{"formula": "antiperovskite Co4N", "xc": "optB86b-vdW", "remark": "without LO-TO splitting", "top zone-centre optical mode [cm-1]": 652}